First-principles data

DFT (LDA) run on tetragonal TiTa₂Cr (space group P4/mmm) finished: softest optical mode frequency at q = 0 (negative if unstable) = 74.40 1/cm